When HfZr2Ni4Ge4 in Immm (+1% uniaxial strain along [100]) is calculated with DFT-r2SCAN, the density of states within about 0.4 eV of the Fermi level is 0.403 states/eV per atom, the energy relative to the unstrained cell is 1.062 meV/atom and the uniaxial stress, positive in tension is 2.257 GPa. When CaMgW4O10 in Amm2 (lattice fixed to that of CaMgV4O10) is calculated with DFT-HSE06, the density of states within about 0.4 eV of the Fermi level is 0.130 states/eV per atom. We ran mBEEF on W10O29 in P2/m (+3.6% shear strain between [001] and [010]) and found that its density of states within about 0.4 eV of the Fermi level is 0.111 states/eV per atom. When NpSi2 in C2/c (+3% biaxial strain in the (010) plane) is calculated with PBEsol+SOC, the density of states within about 0.4 eV of the Fermi level is 1.652 states/eV per atom, the largest spin moment on one atom is 3.066 μB and the largest orbital moment on one atom, in size is 2.853 μB. When SrMgCoGa2 in P4/mmm (without spin polarization) is calculated with DFT-PBEsol (remark: doubtful: the average over energy may be far from the value at the Fermi level itself, and can even change the other way), the density of states within about 0.4 eV of the Fermi level is 0.587 states/eV per atom. When Au3AlSbAs in P21/m is calculated with TM, the density of states within about 0.4 eV of the Fermi level is 0.388 states/eV per atom. When Fe7Pt2Pd5 in P4/mmm (lattice fixed to that of Fe7Pt2Ni5) is calculated with TASK, the density of states within about 0.4 eV of the Fermi level is 0.486 states/eV per atom, the spin polarisation near the Fermi level is -54.33 % and the largest spin moment on one atom is 3.133 μB. We ran BEEF-vdW on Ag3InGa2Se6 in C2/m and found that its density of states within about 0.4 eV of the Fermi level is 0.314 states/eV per atom.